## CF$_3$CO adsorbed on Rh(111) with an I precoverage of 4.0 nm⁻², lateral cell area: 1.01 nm²
rev-vdW-DF2 results
minimum adsorbate–surface O–Rh distance: 2.16 Å
minimum adsorbate–surface C–Rh distance: 1.92 Å
internal O-C bond length of the adsorbate: 1.26 Å
internal C-C bond length of the adsorbate: 1.55 Å
length of the longest C-F bond within the adsorbed species: 1.36 Å